Calculated properties

MgBe3Te4 (Pmc2_1)
functional: r2SCAN+rVV10
compression modulus: 54 GPa

K2ZnO2(110) (I4/mmm)
functional: r²SCAN
remark: on (110), C next to K and Zn, H to O
r2SCAN final-state (FS) energy of CH4 split into neighbouring adsorbates: 0.18 eV

TaPtAl(111) (F-43m)
functional: r²SCAN
remark: may be polar
surface energy: 2.17 J m⁻²

TaN2H2 (R-3m)
functional: vdW-DF-cx
calculated bandgap energy: 0.00 eV

Sc2W3N6 (P6_3/mcm)
functional: r²SCAN
magnetic moment per atom: 0.00 Bohr magnetons per atom

BaLaCuTiO6 (P4/mmm)
functional: r²SCAN
compression modulus: 164 GPa

Ti2ReAl (Fm-3m)
functional: GGA-PBEsol
compression modulus: 183 GPa

Sc35GeN32 (P3m1)
functional: r²SCAN
calculated bandgap energy: 0.00 eV

Np4Te5 (I4/m)
functional: r²SCAN
ΔHf: -1.39 eV atom⁻¹

NaLiNb2Te4 (P-3m1)
functional: r2SCAN+rVV10
magnetic moment per atom: 0.00 Bohr magnetons per atom

SrIr2BeB (Fdd2)
functional: GGA-PBEsol
magnetic moment per atom: 0.00 Bohr magnetons per atom

Mn2CoGa (P4/nmm)
functional: r²SCAN
ΔHf: -0.26 eV atom⁻¹

BaCdH4 (Pnma)
functional: HSE
calculated bandgap energy: 3.49 eV

Mg2Cr8Ir4Pd9Ag (P4/mmm)
functional: r²SCAN
V/N: 14.5 Å3/atom

CuZnScS3 (R3m)
functional: r²SCAN
compression modulus: 85 GPa

Pt3InSn5 (C2/m), (10-1) surface
functional: r²SCAN
surface energy: 0.68 J m⁻²

Zr4Mn3Fe3Si2 (P-6m2)
functional: r²SCAN
elastic shear modulus: 95 GPa
E: 224 GPa

MgAl3GeAsTe2 (P2_1)
functional: HSE
calculated bandgap energy: 1.69 eV

Ru2PoTe3 (R-3)
functional: r2SCAN+rVV10
V/N: 22.7 Å3/atom

Pd9Se8 (Fm-3m)
functional: r²SCAN
magnetic moment per atom: 0.00 Bohr magnetons per atom

PbCu7W8O32 (C2)
functional: r2SCAN+U
compression modulus: 131 GPa

CuIn2Al2F15 (P-1)
functional: HSE
calculated bandgap energy: 3.70 eV

Ga7Al9SiAs15 (R3m)
functional: r²SCAN
compression modulus: 73 GPa

CrB-type ZrAl (Cmcm), (111) surface
functional: r²SCAN
work function: 4.14 eV